First-principles data

Crystal; Space group; Theory; Remark; Result
Au₂Cu; I4/mmm, no. 139; PET-OMAD-S (machine-learned potential); -; "G_Hill 32.02 GPa; polycrystalline Young's modulus (Hill) 89.93 GPa; ν (Hill average) 0.404; polycrystalline longitudinal sound velocity 3.450 km/s; polycrystalline transverse sound velocity 1.383 km/s; Debye temperature from elastic constants 188.6 K"
AgCuMgSiSe₄; I4̄, no. 82; PET-OMat-S (machine-learned potential); -; "G_Hill 19.57 GPa; polycrystalline Young's modulus (Hill) 52.44 GPa; elastic stiffness constant C11 73.70 GPa; elastic stiffness constant C12 48.72 GPa; elastic stiffness constant C13 44.62 GPa; elastic stiffness constant C33 69.08 GPa"
TiSb2O6F2; P-3; SevenNet-l3i5+D3(BJ) (machine-learned potential); -; "G_Hill 14.68 GPa; polycrystalline Young's modulus (Hill) 37.40 GPa; elastic stiffness constant C11 57.01 GPa; elastic stiffness constant C12 14.90 GPa; elastic stiffness constant C13 17.43 GPa; elastic stiffness constant C33 37.72 GPa"
Zr₅TaSi₄; P4/m, no. 83; PET-OMAD-S (machine-learned potential); -; "G_Hill 77.52 GPa; polycrystalline Young's modulus (Hill) 194.3 GPa; elastic stiffness constant C11 245.3 GPa; elastic stiffness constant C12 80.06 GPa; elastic stiffness constant C13 91.03 GPa; elastic stiffness constant C33 177.8 GPa"
Lu₂NiZnSi₂; Pmm2, no. 25; PET-OMat-S (machine-learned potential); -; "G_Hill 48.57 GPa; polycrystalline Young's modulus (Hill) 123.0 GPa; ν (Hill average) 0.266; polycrystalline longitudinal sound velocity 4.314 km/s; polycrystalline transverse sound velocity 2.434 km/s; Debye temperature from elastic constants 308.2 K"
MgCo4Te2Se3; P1; PET-OMat-S (machine-learned potential); -; "G_Hill 21.51 GPa; polycrystalline Young's modulus (Hill) 56.70 GPa; ν (Hill average) 0.318; polycrystalline longitudinal sound velocity 3.556 km/s; polycrystalline transverse sound velocity 1.836 km/s; Debye temperature from elastic constants 227.1 K"
CsLiSe; P4/nmm; PET-OMat-S (machine-learned potential); -; "G_Hill 10.92 GPa; polycrystalline Young's modulus (Hill) 26.92 GPa; elastic stiffness constant C11 34.96 GPa; elastic stiffness constant C12 11.28 GPa; elastic stiffness constant C13 11.01 GPa; elastic stiffness constant C33 19.88 GPa"
Y₃Zn₂In; P4/mmm, no. 123; SevenNet-0 (machine-learned potential); -; "G_Hill 16.96 GPa; polycrystalline Young's modulus (Hill) 46.65 GPa; elastic stiffness constant C11 83.65 GPa; elastic stiffness constant C12 49.90 GPa; elastic stiffness constant C13 53.94 GPa; elastic stiffness constant C33 77.10 GPa"
Ga₄SnSb₂Se; I4̄2m, no. 121; SevenNet-l3i5+D3(BJ) (machine-learned potential); -; "G_Hill 13.11 GPa; polycrystalline Young's modulus (Hill) 36.58 GPa; elastic stiffness constant C11 75.30 GPa; elastic stiffness constant C12 53.66 GPa; elastic stiffness constant C13 49.58 GPa; elastic stiffness constant C33 67.15 GPa"
ScIr2Pb; Fm-3m; HSE06; doubtful: the cell is unstable against strain in DFT; "G_Hill 42.61 GPa; polycrystalline Young's modulus (Hill) 118.5 GPa; elastic stiffness constant C11 197.3 GPa; elastic stiffness constant C12 171.5 GPa; elastic stiffness constant C44 89.36 GPa; ν (Hill average) 0.390"
HfZrSn; P4/nmm, no. 129; MACE-MPA-0 (machine-learned potential); -; "G_Hill 33.91 GPa; polycrystalline Young's modulus (Hill) 91.66 GPa; elastic stiffness constant C11 118.8 GPa; elastic stiffness constant C12 101.4 GPa; elastic stiffness constant C13 79.67 GPa; elastic stiffness constant C33 171.8 GPa"
AgGa₄AlTe₈; P4̄2m, no. 111; LDA; -; "G_Hill 18.70 GPa; polycrystalline Young's modulus (Hill) 48.20 GPa; elastic stiffness constant C11 58.09 GPa; elastic stiffness constant C12 35.94 GPa; elastic stiffness constant C13 26.79 GPa"